DFT results

hexagonal boron nitride, substitutional C on the B site neighboring a missing B atom, at the measured lattice, charge 0, spin 1, about Cs symmetry, nucleus: B with 3 N at 1.40 to 1.46 Å, 1.4 Å from the atom with the most spin by r2SCAN on HSE06 geometries (remark: not fully relaxed; in a test radical the isotropic part was over 25% off the all-electron value) => a_iso(¹¹B) -7.32 MHz, ¹¹B anisotropic hyperfine constant b (A∥ = a + 2b) 3.33 MHz
wurtzite AlN in P63mc, B on Al's site next to B on Al's site, charge +1, spin 1/2, about C1 symmetry, nucleus: B with 3 N at 1.52 Å, part of the defect, 2.84 Å from the atom with the most spin by DD-PBE0 on HSE06 geometries => a_iso(¹¹B) 0.19 MHz, ¹¹B anisotropic hyperfine constant b (A∥ = a + 2b) 0.77 MHz, e²qQ/h for ¹¹B 3.75 MHz, spin-up minus spin-down electron count in the atom's Voronoi cell 0.004 electrons
GaN (gallium nitride), substitutional As on the N site neighboring substitutional B on the Ga site, charge +1, spin 1/2, about Cs symmetry, nucleus: B with 3 N at 1.57 Å and 1 As at 2.22 Å, part of the defect, 2.22 Å from the atom with the most spin by r2SCAN on HSE06 geometries (remark: in a test radical the isotropic part was over 25% off the all-electron value) => a_iso(¹¹B) -17.3 MHz, ¹¹B anisotropic hyperfine constant b (A∥ = a + 2b) 4.53 MHz